{"compound": "Ru", "space_group": "P63/mmc", "system": "Si-Si pair (Si on Ru's site), 96-site supercell, 2.92 Å apart, on lattice sites 2.71 Å apart, sharing 4 host neighbours", "method": "PBEsol on rescaled r2SCAN geometries", "remark": "the same calculation in r2SCAN missed its lab check on indium's pairs in Cu and Ag; the interaction reaches far, so further shells and periodic images may matter", "binding energy (positive if they attract) [eV]": -0.119}
{"compound": "molybdenum (Mo)", "space_group": "Im-3m, No. 229", "system": "Ru_Mo–F_Mo pair (with F off-center), 108-site supercell", "method": "RPBE on rescaled r2SCAN geometries", "remark": "the same calculation in r2SCAN missed its lab check on indium's pairs in Cu and Ag; may include binding to the vacancy beside F", "binding energy (of the most stable configuration found, positive if they attract) [eV]": 0.372}